With RPA@r2SCAN, we obtain for YRu<sub>3</sub>AlP (space group P-6m2) (remark: doubtful: it includes the strain energy of another functional's geometry) a heat of formation of -0.53 eV/atom.

Calculations on WMnFeZn (space group F-43m) with DFT (PBEsol) yield a heat of formation of 0.05 eV/atom.

Calculations on Ba<sub>2</sub>Fe<sub>13</sub>O<sub>22</sub> (space group Cmce) with r2SCAN meta-GGA yield a heat of formation of -1.74 eV/atom.

Calculations on Ba2RhAu (space group R3m) with DFT (PBEsol) yield a heat of formation of -0.35 eV/atom.

Calculations on Rb3ClBr2 (space group P-3m1) with r2SCAN meta-GGA yield a heat of formation of -2.13 eV/atom.

Calculations on Mn<sub>3</sub>Fe<sub>3</sub>Ga<sub>2</sub> (space group Pmmm) with DFT (PBEsol) yield a heat of formation of -0.07 eV/atom.

With DFT-LDA, we obtain for Pt<sub>2</sub>HfGe<sub>2</sub> (space group I4/mmm) (remark: doubtful: it includes the strain energy of another functional's geometry) a heat of formation of -0.37 eV/atom.

Calculations on Ag<sub>7</sub>Cu (space group Fm-3m) with WC (remark: doubtful: it includes the strain energy of another functional's geometry) yield a heat of formation of 0.04 eV/atom.

With PET-OMAD-S (machine-learned potential), we obtain for GaAl<sub>2</sub>N<sub>2</sub>As (space group P3m1) a heat of formation of -0.68 eV/atom.

With r2SCAN meta-GGA, we obtain for Ag<sub>2</sub>Pt<sub>2</sub>Ga (space group Immm) a heat of formation of -0.24 eV/atom.

Calculations on Ni<sub>5</sub>AlAs (space group P4/mmm) with r2SCAN meta-GGA yield a heat of formation of -0.39 eV/atom.

Calculations on zinc hexafluorogermanate (ZnGeF<sub>6</sub>) (space group P-31c) with r2SCAN meta-GGA yield a heat of formation of -2.64 eV/atom.

Calculations on ScMnGe (space group I4/mmm) with HSE06 hybrid DFT yield a heat of formation of -0.63 eV/atom.

With DFT-LDA, we obtain for ordered Mg<sub>0.25</sub>Cd<sub>0.5</sub>Hg<sub>0.25</sub>S (space group I-42m) (remark: doubtful: it includes the strain energy of another functional's geometry) a heat of formation of -0.78 eV/atom.

With DFT (PBEsol), we obtain for LiFeHfTiO<sub>6</sub> (space group R3) a heat of formation of -2.63 eV/atom.

With SevenNet-l3i5 (machine-learned potential), we obtain for MoPd<sub>5</sub> (space group P-62m) a heat of formation of -0.09 eV/atom.

Calculations on Sc<sub>2</sub>Cu<sub>2</sub>Al<sub>2</sub>InSn (space group Cmmm) with DFT (PBEsol) yield a heat of formation of -0.35 eV/atom.

Calculations on ε-indium monoselenide (space group P-6m2) with vdW-DF3-opt2 yield a heat of formation of -0.48 eV/atom. In the lab, InSe (rhombohedral, R3m) shows a formation enthalpy of -118 kJ/mol (298 K).

With MACE-MPA-0 (machine-learned potential), we obtain for ordered Pt<sub>2</sub>AgSe<sub>1.5</sub>S<sub>1.5</sub> (space group P3m1) a heat of formation of -0.31 eV/atom.

With OFR2, we obtain for CoPtNi2Si5 (space group P3m1) (remark: doubtful: it includes the strain energy of another functional's geometry) a heat of formation of -0.38 eV/atom.

Calculations on Ta2GaC (space group R-3m) with DFT (PBEsol) yield a heat of formation of -0.49 eV/atom.

Calculations on ordered LiGa<sub>0.5</sub>Al<sub>0.5</sub>Se<sub>0.75</sub>S<sub>1.25</sub> (space group P1) with DFT (PBEsol) yield a heat of formation of -1.08 eV/atom.

Calculations on PbAl2O4 (space group P21/m) with DFT-LDA (remark: doubtful: it includes the strain energy of another functional's geometry) yield a heat of formation of -2.73 eV/atom.

With MS-PBEl, we obtain for HfCr<sub>3</sub>C<sub>2</sub>N<sub>2</sub> (space group C2/m) (remark: doubtful: it includes the strain energy of another functional's geometry) a heat of formation of -0.18 eV/atom.